DFT results

GGA-PBE gives a chlorine atom occupying a selenium lattice site (Cl_Se) (next to 3 Ga) in trigonal Ga₂InScSe₆ (P3̄m1) (1 in 18) a N(E) within ~0.4 eV of EF of 0.374 states/eV per atom.